Task: estimate the DFT-PBEsol result for a (100) slab of AgAuMg<sub>2</sub>Ba (space group I4mm) (4.5-Å-thick slab).
Answer: electron work function 2.97 eV